Calculated properties

PBEsol predicts that intergranular diffusion of ruthenium along the Σ3(112)[1-10] symmetrical tilt boundary of bcc molybdenum (remark: the same calculation in r2SCAN missed its lab check) has an E_seg relative to the most stable bulk Mo site (negative = bound) of -0.42 eV.